Ra7O4I6 in C2/m; r2SCAN+rVV10; O-p weight at the VB edge 81 %
Cs2NiO2 in No. 139; r²SCAN; O-p weight at the VB edge 32 %